Calculated properties

r2SCAN+rVV10 gives Ca2SnS4 (Ama2) a me* along c of 0.65 m_e, an electron effective mass along the a axis of 0.89 m_e and an electron m* (∥ b) of 1.0 m_e. r2SCAN meta-GGA gives tetragonal TiAg4Zn5 (P4/mmm, #123) a σ_abs/V for a small spherical nanoparticle in water at λ = 400–700 nm of 19 μm²/μm³ and a σ_abs/V for a small spherical nanoparticle in water at λ = 700–1350 nm of 3.6 μm²/μm³.